Substitutional Sn on the In site (Sn<sub>In</sub>) (site 5 of 5) in monoclinic AlIn<sub>5</sub>P<sub>4</sub>As<sub>2</sub> (Cm) (substituted fraction x = 1/15) was studied in PBE+D3(BJ) (remark: doubtful: it includes the strain energy of another functional's geometry), where its substitution energy equals 0.92 eV.